Calculated properties

Formula  Space group  Theory  m<sub>h</sub>* along the heaviest direction [m₀]  VB1–VB2 splitting at the VBM [eV]  Closest approach in energy of the next band to the lowest conduction band in the vicinity of the CBM [eV]  Smallest energy separation to the next band among states near the valence band maximum [eV]  Mean m* of the heavier charge carrier (r²SCAN) [m₀]  Contrast between the preferred directions of electrons and holes with the r2SCAN functional
ZrIBr  Pnma  r2SCAN  1.22  0.40  0.00  0.13  1.06  14.6